Simulation summary

Formula	Case	Theory	Remark	Result
bare a-HfO₂	reaction Hf(NMe2)4 → Hf(NMe2)3* + NMe2* (Hf(NMe2)4 = tetrakis(dimethylamido)hafnium), supercell area 1.19 nm², p_gas = 10 Pa	transition-state theory on ωB97M-V//r²SCAN+rVV10	r2SCAN+rVV10 missed its lab check on sticking probabilities; one patch of a glass that a learned potential made; other bonds change too	log10 of the reverse rate constant in s⁻¹ at 250 °C 2.1; log10 of the reaction probability per surface collision at 250 °C 0.0
Pt substituting for one Si atom in the top layer of the Co/Si-terminated CoSi(100) surface	-	r²SCAN+rVV10 on rescaled rev-vdW-DF2 geometries	the same calculation in rev-vdW-DF2 missed its lab check on pure metals; the slab may have a lower magnetic state	energy of the impurity at this site relative to the same kind of site 4.4 Å deep (negative means more stable here) -0.85 eV
one Pd atom in Mo(110) (substitutional site, top surface layer)	-	BEEF-vdW on rescaled rev-vdW-DF2 geometries	the same calculation in rev-vdW-DF2 missed its lab check on pure metals	formation energy of substitutional Pd on the Mo site (referenced to the elemental solids) -0.44 eV; energy of the impurity at this site relative to the same kind of site 4.4 Å deep (negative means more stable here) -1.38 eV
aqueous-phase Si–Ge bond scission in the SiGe cluster model SiH₂(GeH₃)-GeH₃ by HF in the presence of acetic acid	associative mechanism, 3 additional explicit waters, preformed etchant complex at 1 mol/L	PBE0-D3(BJ)/SMD//B3LYP-D4	this method missed its lab check; ωB97M-V's barriers for Ge and SiGe are far above those from measured etch rates	free energy of activation ΔG_act (25 °C, max. rise from reactants or any prior minimum) 98.9 kJ mol⁻¹; log10(k_Eyring/s⁻¹) per bond at 25 °C with 1 mol/L pre-associated etchant -4.5
gas-phase reaction cyclo[C(CH3)CH2CH2CH2CH] → MeCpH + H2	MeCpH: 1-methylcyclopentadiene	r²SCAN-D4//PBE0-D3(BJ)	not checked against measurements	molar enthalpy of reaction at 298 K 101.4 kJ mol⁻¹
otherwise clean GaN(101̄0) surface	reaction Ga(CH3)2* + H* → GaCH3* + CH4(g) (elimination from an adsorbed fragment; the group's CH3 leaves with the other site's H) at two bonded surface atoms (Ga-H and N-Ga(CH3)2), 1.32 nm² surface cell	rev-vdW-DF2//r²SCAN+rVV10	not checked against measurements	activation energy 2.14 eV; activation energy of the reverse reaction starting from the adsorbed products 1.68 eV
H-terminated Si(001)-(2×1)	reaction SiHCl(g) + H* → SiH2Cl* (insertion in a surface bond) at a surface Ge atom next to Si, 2.36 nm² surface cell	transition-state theory on ωB97M-V//r²SCAN+rVV10 with a CCSD(T) cluster correction	not checked against measurements; a lower path may exist	log10 k_ads→TS (k in s⁻¹) at 800 °C 11.0; log10 k_ads→TS (k in s⁻¹) at 1000 °C 11.3
reactant complex of the gas-phase oxygen transfer Ir(acac) + N2O → IrO(acac) + N2	singlet; acac: acetylacetonate	ωB97M-V//ωB97X-D3(BJ)	not checked against measurements; strong spin-orbit coupling is left out	H(298 K) − ΣH(free reactants, 298 K) -130.2 kJ mol⁻¹
clean Cu(111)	tetrakis(dimethylamido)hafnium adsorbed on a full inhibitor layer of 2,2,6,6-tetramethyl-3,5-heptanedione (enol) (bound by Hthd → C11H19O2* + ½ H2; 1.3 per nm²), less one molecule per cell,, 1.48 nm² supercell	optB88-vdW//r²SCAN+rVV10	not checked against measurements	adsorption energy for molecular (undissociated) adsorption, negative if favorable -1.78 eV
amorphous InGaZnO_x (In/Ga/Zn molar ratio 1/1/4)	O atom (bonded to 4 Zn; 3.66 Å from the defect) at an O vacancy (charge +2; the missing O was bonded to 1 Ga and 3 Zn; nearest metals Zn at 2.2 Å, Zn at 2.4 Å, Ga at 2.4 Å, Zn at 2.6 Å and Ga at 3.1 Å)	r2SCAN	such values missed their lab check; a learned potential made the glass	¹⁷O QCC (C_Q) 2.99 MHz; EFG tensor asymmetry 0.38
gas-phase dissociative electron attachment e⁻ + GeMe2(NMe2) → GeMe2 + NMe2⁻	-	ωB97M-V//ωB97X-D3(BJ)	not checked against measurements; a structure keeps a stray imaginary mode	minimum energy thermochemically required for the reaction at 0 K 1.47 eV
an O vacancy with added 2 F near the interface of monoclinic HfO2(001) on amorphous SiO2	0.2 Å into the monoclinic HfO2 from interface 1	r2SCAN	one site in one model; includes a wider rearrangement of the stack; not checked against measurements	binding energy (positive if bound) relative to 2 separate atoms of interstitial F 4.7 Å into the amorphous SiO2 (Fermi level at the CBM of monoclinic HfO2) 1.62 eV